Simulation summary

formula; space group; case; method; remark; result
triclinic In5SnSe6; P-1, no. 2; near configuration; rMS-RPBEl; doubtful: it includes the strain energy of another functional's geometry; E_int of the pair (< 0 for attraction) -0.099 eV
tetragonal BaIrRhP2; I-4m2, no. 119; neutral V_Ba center, 25-atom supercell; r2SCAN; -; density of states within about 0.4 eV of the Fermi energy 0.480 states/eV per atom
trigonal TiMn2S6; P-3m1, no. 164; Cl_S center (site 2 of 3), site fraction 1/24; LDA; -; "density of states within about 0.4 eV of the Fermi energy 0.443 states/eV per atom; spin polarization near the Fermi level -35.14 %; net μ_spin per cell 22.49 Bohr magnetons; highest spin magnetic moment among all atomic sites 2.913 Bohr magnetons"
Mn3Cu4Ge2; P-62m; (10-10) surface, 6.0 Å film; HSE06; -; calculated band gap Eg 0.00 eV